| Formula | Space group | System | Functional | Result |
|---|---|---|---|---|
| C2SiTa | P3m1 | In_{Si} (site 2 of 3), site fraction 1/12 | GGA-PBE | density of states N(E) averaged over approximately E_F ± 0.4 eV 0.223 states/eV per atom |
| Laves phase Bi2Cs | - | V_{Bi}^{×}, simulation box of 24 atoms | r²SCAN | mean outward NN displacement Δr around the defect 0.123 angstrom; maximum host-atom displacement 0.175 angstrom |
| TiIrSi | Pnma | - | GGA-PBEsol | ΔE_f -1.0 eV/atom |
| C2GePb | P3m1 | V_{Ge}^{×} (site 2 of 2), simulation box of 32 atoms | GGA-PBEsol | mean outward NN displacement Δr around the defect 0.254 angstrom; maximum host-atom displacement 0.406 angstrom |